Calculations on the (100) surface of GaAl2BN4 in I-4 (8.5 Å film) with r2SCAN (remark: doubtful: a missing or small moment may come from starting with too little spin, or none) yield a CBM depth below vacuum of 5.9 eV.
With EV93, we obtain for the (11-20) surface plane of rhombohedral ordered Hg0.2Zn0.8S0.2Te0.8 in R3m, #160 (6.4 Å slab) a CBM depth below vacuum of 3.2 eV.
With LDA, we obtain for a 2D slab of rhombohedral Cu2TeBr6 in R-3, #148 (2 layers thick) a CBM depth below vacuum of 4.7 eV.
With LDA, we obtain for a 2D slab of monoclinic Ga3TeSeS in Cm, #8 (layer count 1) (remark: doubtful) a CBM depth below vacuum of 3.9 eV.
With GAM, we obtain for the (010) surface plane of orthorhombic CuHgSI in Pna2_1, #33 (8.3 Å slab) a CBM depth below vacuum of 4.1 eV.
Calculations on a neutral V_O center in a sheet of ScOBr (periodic cell with 24 atoms) with HSE12 yield a CBM depth below vacuum of 3.4 eV.
With optPBE-vdW, we obtain for a film with its surfaces parallel to the (010) planes of Ge3O4 (thickness ≈ 12 Å, S substituted for the outermost O) a CBM depth below vacuum of 4.1 eV.
Calculations on the (10-10) surface plane of hexagonal PbSe in P6_3/mmc, #194 (14.6 Å slab) with HSE06 yield a CBM depth below vacuum of 4.2 eV. As measured, PbSe (Fm-3m) has an electron affinity of 4.2 eV.
With HSE12, we obtain for the (010) surface plane of orthorhombic Ba2Se3 in Cmc2_1, #36 (4.4 Å slab) a CBM depth below vacuum of 2.3 eV.
With PBEsol, we obtain for the (100) surface plane of tetragonal K2CdGeSe4 in I-42m, #121 (7.9 Å slab) a CBM depth below vacuum of 3.6 eV.
With HSE06+D3, we obtain for a sheet of ScI3 in R-3 (1 layer) a CBM depth below vacuum of 3.6 eV.
With PBEsol, we obtain for the (11-20) surface plane of trigonal NaGeBiTe3 in P3m1, #156 (8.6 Å slab) a CBM depth below vacuum of 3.7 eV.